With HSE06, we obtain for Zn<sub>4</sub>Se<sub>3</sub>S in No. 215 a lattice thermal conductivity along the most conductive direction at 300 K from the Boltzmann transport equation with HSE06 of 16.06 W/mK.
With r2SCAN, we obtain for Tm3Ni3Al in Cmcm (remark: 4f moments left out) a net magnetic moment μ of 0.0 μB per atom.
With r2SCAN, we obtain for Fe<sub>2</sub>Pt in No. 139 a highest magnetic moment on any atom of 3.06 μB, a magnetic polarization J of 1.89 T, a magnitude of the spin polarization at the Fermi level of 73 % and an E(lowest non-FM order) − E(FM) of 14 meV per magnetic atom.
Calculations on Gd<sub>3</sub>GaO<sub>6</sub>(110) in No. 36 with r2SCAN yield an IP of 5.4 eV.
Calculations on Cu<sub>2</sub>SnTeS<sub>2</sub>(011) in No. 44 with r2SCAN yield a surface energy γ of 0.3 J m⁻².
Calculations on antifluorite Sr<sub>2</sub>Si (temperature: 300) with r2SCAN yield a lattice contribution to the thermal conductivity at 300 K, maximized over direction (Boltzmann equation, r2SCAN functional) of 6.89 W/mK, an isotopically pure average lattice thermal conductivity at 300 K (r2SCAN, BTE) of 6.95 W/mK, a Γ<sub>4ph</sub>/Γ<sub>total</sub> of heat-carrying phonons at 300 K (r2SCAN, BTE) of 8.7 %, a cutoff MFP giving half of the total lattice thermal conductivity at 300 K by the BTE with the r2SCAN meta-GGA of 48.4 nm, a lattice thermal conductivity along the a axis at 300 K from the Boltzmann transport equation with r2SCAN of 6.89 W/mK and a BTE-calculated b-direction phonon thermal conductivity κ<sub>ph</sub> at 300 K in r2SCAN of 6.89 W/mK.
With HSE06, we obtain for CaAl<sub>2</sub>Sb<sub>2</sub>O<sub>7</sub> in No. 155 a calculated electronic band gap of 4.4 eV.
Calculations on lead-tin yellow type I (Pb<sub>2</sub>SnO<sub>4</sub>) in No. 135 with r2SCAN yield a lattice contribution to the thermal conductivity at 300 K, maximized over direction (Boltzmann equation, r2SCAN functional) of 4.81 W/mK.